Relaxed structures from a DFT study of Ni(iPr-amd)2 adsorbed on Ni/Si-terminated NiSi(111) precovered with 3.9 CH3 per nm²

They can include metastable forms and reference structures, such as a clean host or a free molecule. Learned potentials proposed many of the starting structures, and made any amorphous part.

A slab (C22H52N4Ni57Si64, net moment 0.4 μB), relaxed in rev-vdW-DF2 with the first 68 atoms held:
199
Lattice="12.7812 0 0 -2.3901 12.0786 0 0 0 27.5" pbc="T T F"
Si 12.391 1.375 6
Si 5.402 4.395 6
Si 11.195 7.415 6
Si 4.207 10.434 6
Ni 7.761 0.351 6.214
Ni 0.773 3.371 6.214
Ni 6.566 6.391 6.214
Ni -0.422 9.41 6.214
Si 2.795 2.331 6.349
Si 8.588 5.351 6.349
Si 1.6 8.37 6.349
Si 7.393 11.39 6.349
Si 8.068 2.721 6.425
Si 1.08 5.741 6.425
Si 6.873 8.76 6.425
Si -0.115 11.78 6.425
Ni 10.09 1.681 6.56
Ni 3.102 4.701 6.56
Ni 8.895 7.721 6.56
Ni 1.907 10.74 6.56
Si 5.46 0.657 6.774
Si 11.253 3.677 6.774
Si 4.265 6.697 6.774
Si 10.058 9.716 6.774
Ni 4.741 2.824 7.511
Ni 10.534 5.844 7.511
Ni 3.546 8.863 7.511
Ni 9.339 11.883 7.511
Ni 1.213 1.257 7.78
Ni 7.007 4.277 7.78
Ni 0.018 7.296 7.78
Ni 5.811 10.316 7.78
Si 7.483 0.404 8.517
Si 0.494 3.424 8.517
Si 6.288 6.443 8.517
Si -0.701 9.463 8.517
Ni 8.646 2.4 8.731
Ni 1.658 5.42 8.731
Ni 7.451 8.439 8.731
Ni 0.463 11.459 8.731
Si 10.668 1.36 8.866
Si 3.16 1.75 8.942
Si 3.68 4.379 8.866
Si 8.953 4.77 8.942
Si 9.473 7.399 8.866
Si 1.965 7.789 8.942
Si 2.485 10.419 8.866
Si 7.758 10.809 8.942
Ni 5.182 0.71 9.077
Ni 10.975 3.73 9.077
Ni 3.987 6.749 9.077
Ni 9.78 9.769 9.077
Si 6.345 2.706 9.291
Si -0.643 5.725 9.291
Si 5.15 8.745 9.291
Si -1.838 11.765 9.291
Ni -0.167 1.853 10.028
Ni 5.627 4.873 10.028
Ni -1.362 7.892 10.028
Ni 4.432 10.912 10.028
Ni 9.087 0.286 10.296
Ni 2.099 3.305 10.296
Ni 7.892 6.325 10.296
Ni 0.903 9.345 10.296
Si 8.368 2.453 11.033
Si 1.38 5.472 11.033
Si 7.173 8.492 11.033
Si 0.185 11.512 11.033
Ni 3.729 1.44 11.237
Ni 8.332 10.504 11.227
Ni 9.507 4.471 11.267
Ni 2.548 7.482 11.253
Si 5.746 0.364 11.449
Si 11.536 3.39 11.424
Si 4.586 6.428 11.443
Si 9.829 6.839 11.427
Si 10.349 9.436 11.433
Si 11.026 0.789 11.468
Ni 6.042 2.724 11.52
Si 4.037 3.812 11.456
Si 2.857 9.836 11.467
Ni -2.134 11.795 11.527
Ni -0.924 5.752 11.562
Ni 4.888 8.782 11.623
Si 0.259 7.75 11.747
Si 1.437 1.712 11.751
Si 7.195 4.762 11.776
Si 6.053 10.772 11.754
Ni 0.707 3.91 12.589
Ni 7.659 0.869 12.682
Ni 6.457 6.999 12.71
Ni -0.539 9.934 12.677
Ni 9.919 2.336 12.842
Ni 2.95 5.359 12.832
Ni 8.772 8.4 12.824
Ni 1.763 11.39 12.83
Si 3.366 1.371 13.603
Ni 4.572 3.447 13.645
Si 9.151 4.411 13.637
Ni 10.329 6.457 13.597
Si 2.19 7.414 13.643
Si 8.009 10.432 13.619
Ni 11.539 0.436 13.662
Ni 3.308 9.474 13.695
Si 6.667 2.567 13.764
Si -1.585 11.578 13.807
Ni 1.038 1.698 13.915
Si -0.535 5.358 13.93
Ni -0.136 7.607 13.9
Ni 5.655 10.571 13.906
Si 11.852 2.826 13.985
Ni 6.841 4.76 13.958
Si 4.843 5.837 14.024
Si 10.653 8.755 14.149
Si 3.679 11.777 14.104
Si 9.315 0.527 14.289
Si 2.353 3.607 14.266
Si 8.163 6.702 14.291
Si 5.145 8.353 14.32
Si 1.096 9.669 14.302
C 5.8 0.333 15.881
H 4.892 0.945 15.957
C 10.373 9.271 15.979
C 9.213 0.922 16.146
C 2.151 3.873 16.123
C 7.992 6.927 16.149
H 9.345 9.623 16.119
C 0.823 10.111 16.119
H 6.643 0.935 16.245
H 0.309 11.085 16.176
H 8.762 1.916 16.292
H -1.739 10.078 16.299
H 1.091 3.878 16.419
H 2.61 4.836 16.392
H 0.922 6.772 16.405
H 8.134 7.981 16.414
H 6.99 6.614 16.49
H 3.308 11.535 16.535
H 10.232 0.934 16.561
H 6.573 3.93 16.551
Ni 4.28 8.429 16.627
H 10.543 8.393 16.624
H 0.214 9.359 16.636
H 1.785 10.191 16.648
H 8.619 0.168 16.68
H 2.665 3.064 16.665
H 8.763 6.329 16.661
H 7.525 10.334 17.135
C 0.875 6.783 17.505
N 3.402 7.051 17.539
H 5.367 3.181 17.611
C 6.339 3.698 17.602
H -0.034 7.335 17.799
H 6.453 8.172 17.799
H 2.044 8.538 17.786
H 3.85 0.593 17.871
H 0.753 5.747 17.851
N 5.403 5.972 17.874
N 5.011 9.608 17.858
H 7.104 3.001 17.984
C 4.131 6.032 18.127
C 2.098 7.488 18.104
C 7.499 9.984 18.178
H 7.315 5.441 18.308
C 6.318 4.982 18.44
C 6.285 9.076 18.403
H 8.419 9.411 18.372
N 2.969 10.416 18.559
C 4.258 10.494 18.629
H 5.723 12.07 18.709
H 3.797 4.012 18.783
H 2.326 4.99 18.783
H 7.512 10.862 18.838
C 4.182 0.557 18.917
H 5.088 1.174 19.004
C 3.399 5.012 18.988
H 1.053 10.671 19.182
C 2.019 11.182 19.367
C 5.018 11.573 19.388
H 3.397 1.013 19.541
C 2.009 7.566 19.637
H 6.721 0.253 19.767
C 6.193 8.565 19.846
C 6.226 4.674 19.948
H 1.212 8.277 19.901
H 5.299 7.939 19.97
H 3.542 5.221 20.057
H 1.762 6.609 20.115
H 2.948 7.947 20.063
H 7.075 7.941 20.061
H 5.453 3.936 20.198
H 5.595 11.182 20.235
H 7.192 4.261 20.28
H 6.037 5.588 20.53
H 6.17 9.366 20.598
C 2.25 11.09 20.886
H 2.484 10.058 21.181
H 3.064 11.739 21.237
H 1.334 11.396 21.414
